Computed values

As₂SO₂ [#5] by rev-vdW-DF2 => me* 0.73 m_0
Ti4AlSiC2 [P-6m2] by AM05 => theoretical bandgap energy 0.00 eV
MnFe2Si [Fm-3m] by HSE06 => mean density of states in a window of roughly ±0.2 eV centred on EF 0.677 states/eV per atom, spin polarization near EF -54.26 %, largest local magnetic moment (spin contribution) 2.893 Bohr magnetons
Mn₂SnSeS₂ [#12], on the lattice of SnPt2SeS2 by HISS => theoretical bandgap energy 0.00 eV
ZrICl [P1], P1 order by HSE06+D3 => theoretical bandgap energy 0.91 eV
TiAg₂Al intermetallic [#123] by HSE06 => theoretical bandgap energy 0.00 eV
strontium magnesium oxide SrMg₄O₅ [#12], +1.5% biaxial strain in the (001) plane by rigid-ion Morse (force field) => volume 11.4 Å^3/atom
Al₃In₂NP₄ [#160], on the lattice of Ga2Al3NP4 by HSE06 => theoretical minimum direct energy gap 0.597 eV
PtCoO2 [R-3m], +1.5% uniaxial strain along [0001] by rSCAN => mean density of states in a window of roughly ±0.2 eV centred on EF 0.168 states/eV per atom, Fermi velocity averaged over the Fermi surface 6.061 10⁵ m/s
SnHf₂SSe₅ [#156], +2% biaxial strain in the (0001) plane by MGGAC => hole effective mass (harmonic mean over directions) 0.357 m_0
V₂Al intermetallic [#69] by AM05 => volume 13.7 Å^3/atom
scandium dioxide [#225] by GGA-PBEsol => E_f -2.64 eV/atom